First-principles data

compound & space group & system & theory & result & expt. \\
\hline
delta-tungsten mononitride & P$\bar{6}$m2 & (11$\bar{2}$0)-oriented surface, 7.1 Å film & vdW-DF-C09 & work function 4.39 eV & WN (phase not stated): work function 5 eV \\
Zn$_2$SSe & Cm & - & PBE0@PBE & calculated band gap 3.54 eV & - \\